Computed values

Crystal & Symmetry & System & Method & Remark & CBM effective mass [m_e] & experiment \\
\hline
Mo$_{3}$WS$_{6}$Se$_{2}$ & Cm & - & PBE+D3(BJ) & doubtful & 0.55 & - \\
Hf$_{2}$SrBaO$_{6}$ & P4/mmm & - & LDA & - & 0.47 & - \\
GaAlSc$_{2}$O$_{6}$ & R3 & ε$_{biax}$ = +3.6% in the (0001) plane & LDA & - & 0.58 & - \\
Ga$_{3}$PAs$_{2}$ & P3m1 & P = 2 GPa & LDA & - & 0.15 & - \\
WSSe & P-6m2 & +1% biaxial strain in the (0001) plane & PBE+D3(BJ) & - & 0.43 & - \\
GeSb$_{2}$STe$_{3}$ & - & 2D sheet, +1.5% in-plane uniaxial strain perpendicular to the shortest lattice vector & PBEsol & - & 0.14 & - \\
GeSn2N4 & Pm & - & PBE & - & 0.13 & - \\
AgAlTe2 & I-42d & +0.8% biaxial strain in the (001) plane & r2SCAN & - & 0.13 & - \\
TiMg$_{2}$GeO$_{6}$ & R3 & P = 5 GPa & PBEsol & - & 1.42 & - \\
Zn$_{3}$CdMg$_{2}$O$_{6}$ & P3m1 & ε$_{biax}$ = -2.4% in the (11$\bar{2}$0) plane & r2SCAN+D4 & - & 0.30 & - \\
SnHfSr$_{2}$O$_{6}$ & I4/m & - & LDA & - & 0.39 & - \\
MoWSe$_{4}$ & - & 2D sheet, +3% equibiaxial in-plane strain & PBE & - & 0.37 & - \\
wurtzite cadmium sulfide & P6$_{3}$mc & - & PBE & - & 0.13 & electron mass = 0.21 m_e (hexagonal) \\
chalcopyrite lithium gallium telluride & I$\bar{4}$2d & - & PBEsol+D3 & doubtful & 0.22 & - \\
BaWO4 & I41/a & at 6 GPa & r2SCAN & - & 1.69 & - \\
Cu$_{2}$Se (copper(I) selenide) & Pn$\bar{3}$m & P = 4.5 GPa & PBEsol & - & 0.23 & - \\
monoclinic hafnium oxide & - & ε$_{biax}$ = -1% in the (100) plane & LDA (VWN) & - & 1.48 & - \\
Mg$_{8}$S$_{7}$Se & P3m1 & uniaxially strained by -1% along [0001] & r2SCAN & - & 0.27 & - \\
ZnPbSeTe & P3m1 & with the lattice vectors of PbCdSeTe & r2SCAN+rVV10 & doubtful & 0.20 & - \\
ZrHfS$_{4}$ & P4/nbm & - & PBEsol & - & 0.52 & - \\
HfSiO4 & Fmmm & -2.4% uniaxial strain along [010] & PBEsol & - & 0.76 & - \\
Hf$_{3}$Si$_{3}$N$_{8}$ & P$\bar{6}$ & - & r2SCAN & - & 0.44 & - \\
orthorhombic BaCaTi$_2$O$_6$ & Imm2, No. 44 & -1% biaxial strain in the (100) plane & PBEsol & - & 0.81 & - \\
AlScN$_{2}$ & R$\bar{3}$m & - & optB88-vdW & - & 0.39 & - \\